La<sub>3</sub>Pt<sub>2</sub>Ag<sub>2</sub>Ge<sub>4</sub> [Immm] by r2SCAN => minimum platinum–germanium bond distance d<sub>min</sub> 2.47 Å, minimum silver–germanium bond distance d<sub>min</sub> 2.67 Å, minimum lanthanum–platinum bond distance d<sub>min</sub> 3.24 Å, minimum lanthanum–germanium bond distance d<sub>min</sub> 3.27 Å
Cu3SeI [P1] by r2SCAN+rVV10 => minimum copper–selenium bond distance d<sub>min</sub> 2.37 Å, smallest copper–copper separation d<sub>min</sub> 2.43 Å, minimum copper–iodine bond distance d<sub>min</sub> 2.56 Å
C<sub>18</sub>H<sub>11</sub>F [P2<sub>1</sub>] by r2SCAN+rVV10 => minimum carbon–hydrogen bond distance d<sub>min</sub> 1.08 Å, smallest carbon–carbon separation d<sub>min</sub> 1.22 Å, minimum carbon–fluorine bond distance d<sub>min</sub> 1.35 Å
Au<sub>8</sub>Sn<sub>2</sub>Bi [C2/m] by r2SCAN => smallest gold–gold separation d<sub>min</sub> 2.71 Å, minimum gold–tin bond distance d<sub>min</sub> 2.84 Å, minimum gold–bismuth bond distance d<sub>min</sub> 3.07 Å
SrRh<sub>2</sub>O<sub>4</sub> [Pnma] by r2SCAN => minimum rhodium–oxygen bond distance d<sub>min</sub> 2.05 Å, minimum strontium–oxygen bond distance d<sub>min</sub> 2.48 Å
AgCu4(AsO4)3 [C2/c] by r2SCAN => minimum arsenic–oxygen bond distance d<sub>min</sub> 1.68 Å, minimum copper–oxygen bond distance d<sub>min</sub> 1.91 Å, minimum silver–oxygen bond distance d<sub>min</sub> 2.50 Å
K<sub>2</sub>Zn<sub>3</sub>SnP<sub>4</sub> [Cm] by r2SCAN => minimum zinc–phosphorus bond distance d<sub>min</sub> 2.30 Å, minimum tin–phosphorus bond distance d<sub>min</sub> 2.51 Å, minimum potassium–phosphorus bond distance d<sub>min</sub> 3.24 Å
CdPu<sub>4</sub>O<sub>12</sub> [C2/m] by r2SCAN+U => minimum plutonium–oxygen bond distance d<sub>min</sub> 1.82 Å, minimum cadmium–oxygen bond distance d<sub>min</sub> 2.15 Å
Y2MgCu3 [P-3m1] by r2SCAN => minimum magnesium–copper bond distance d<sub>min</sub> 2.76 Å, minimum yttrium–copper bond distance d<sub>min</sub> 2.86 Å
Zr<sub>5</sub>Ga<sub>2</sub>Si<sub>2</sub> [Cmce] by r2SCAN => smallest silicon–silicon separation d<sub>min</sub> 2.46 Å, minimum zirconium–silicon bond distance d<sub>min</sub> 2.72 Å, minimum zirconium–gallium bond distance d<sub>min</sub> 2.80 Å
CaFeO2 [P-421m] by r2SCAN+U => minimum iron–oxygen bond distance d<sub>min</sub> 2.00 Å, minimum calcium–oxygen bond distance d<sub>min</sub> 2.35 Å
AuBi<sub>2</sub> [Pa-3] by r2SCAN+rVV10 => minimum gold–bismuth bond distance d<sub>min</sub> 2.87 Å
Na<sub>3</sub>Cr<sub>3</sub>TaS<sub>8</sub> [C2/m] by r2SCAN => minimum chromium–sulfur bond distance d<sub>min</sub> 2.40 Å, minimum tantalum–sulfur bond distance d<sub>min</sub> 2.41 Å, minimum sodium–sulfur bond distance d<sub>min</sub> 2.80 Å
YCoSn<sub>3</sub> [Cmmm] by r2SCAN => minimum cobalt–tin bond distance d<sub>min</sub> 2.41 Å, minimum yttrium–tin bond distance d<sub>min</sub> 3.29 Å
Sr<sub>2</sub>Pd<sub>2</sub>Al [Fdd2] by r2SCAN => minimum palladium–aluminum bond distance d<sub>min</sub> 2.54 Å, minimum strontium–palladium bond distance d<sub>min</sub> 3.16 Å
Co<sub>5</sub>Ni<sub>4</sub> [I4/mmm] by r2SCAN => smallest cobalt–cobalt separation d<sub>min</sub> 2.44 Å, smallest nickel–nickel separation d<sub>min</sub> 2.45 Å, minimum cobalt–nickel bond distance d<sub>min</sub> 2.46 Å